Computed values

Calculations on the etch reaction MgO(s) + 2 HCl(g) + 2 CH3CN(g) → MgCl2(CH3CN)2(g) + H2O(g) of bulk MgO crystal (Fm-3m) with rev-vdW-DF2//r²SCAN+rVV10 (remark: only r2SCAN+rVV10 has a lab check's verdict) yield an energy of the overall reaction per atom removed of -0.49 eV.

With HSE06 ΔSCF, we obtain for an Al atom (bonded to 4 O at 1.74 to 1.85 Å; 3.2 Å from the defect's centre; 1.0 Å into the amorphous Al2O3 from the interface) at an O vacancy with added H (charge +3; 0.4 Å into the amorphous InGaZnO4 from the interface) in a stack of a-Al2O3-coated a-InGaZnO4 (remark: atoms' shifts narrowly missed their lab check; one small model of the interface; includes a wider rearrangement of the stack; an unsure alignment; atoms move off their sites; the passivant doesn't stay bonded at the defect; the frozen core made Al's shifts 12% off in test molecules) a change in the same atom's Al 2p binding energy on introducing the defect of 1.68 eV.

Calculations on N on O's site next to interstitial H in theta-Al2O3 (C2/m) (charge +1, spin 1/2, on the O site with 3 Al at a mean 1.79 Å, about C1 symmetry, nucleus: Al with 5 O at 1.87 to 2.03 Å and 1 N at 1.91 Å, 1.91 Å from the atom with the most spin) with HSE06 hybrid DFT (remark: this charge is never the stable one; the isotropic part lacks core polarization) yield an isotropic ²⁷Al HFCC of -28.4 MHz and a ²⁷Al anisotropic hyperfine constant b (A∥ = a + 2b) of 0.80 MHz.

Calculations on the aqueous reaction Si(CH3)2(OSiH3)(C(CH3)3) + H3PO4 → Si(CH3)2(C(CH3)3)(OP(O)(OH)2) + SiH3(OH) (1 M undissociated species in pure water, implicit solvent only) with LC-ωPBE-D3(BJ)/SMD//B3LYP-D4 (remark: checked against only a few measurements) yield a ΔG of reaction (25 °C) of -3.5 kJ/mol.

Calculations on an intermediate in the gas-phase ligand-exchange reaction MoHF5 + BH3 → MoH2F4 + BH2F (multiplicity 1, old and new bonds coexisting, off-pathway) with r²SCAN-D4//ωB97X-D3(BJ) (remark: not checked against measurements) yield a ΔH(298 K) relative to separated reactants of -79.8 kJ/mol.

Calculations on the silicon-nitrogen pair (Si_Ge–N_Ge) in Ge (at the measured lattice, charge -1, Cs symmetry, local vibrational mode: the highest of 5, shared by the defect's N and Si) with r2SCAN meta-GGA yield a harmonic vibrational frequency shift on substituting ³⁰Si for the defect's ²⁸Si of -5.6 cm⁻¹ and an isotopic shift in harmonic frequency on replacing the defect's ¹⁴N with ¹⁵N of -17.7 cm⁻¹.

With B3LYP-D4/C-PCM, we obtain for the transition state for cleaving the Al-N bond of the AlF2(H2O)-NHAl(OH)2(H2O) cluster model of AlN with water in aqueous solution (3 further explicit waters, in pure water, hydrolysis; at this point: Al-N breaks) a length of the Al–N bond to the leaving group of 3.000 angstrom and an imag. freq. (abs. value) of 89 cm⁻¹.

With LAK on r²SCAN geometries, we obtain for an O vacancy holding one H (charge 0; with one electron trapped on metals) in amorphous multicomponent oxide with In, Ga and Zn cations in a mole ratio of 1:1:4 (remark: not checked against measurements; a learned potential made the glass; such forms are almost never the stable ones; most sites may ionize in a larger cell; some sites have a separate and much higher structure than the next lower charge's) a standard deviation σ of the entire electron paramagnetic resonance spectrum due to indium, gallium and hydrogen hyperfine splittings, mean of 11 sites of 239.9 mT, a minimum standard deviation of the full EPR spectrum due to In, Ga and H hyperfine coupling among 11 sites of 5.4 mT, a square root of the second central moment of the full In, Ga and H EPR hyperfine pattern, maximum over 11 sites of 780.2 mT and a spread in overall ESR rms width from combined In, Ga and H hfs (1σ over 11 sites) of 284.1 mT.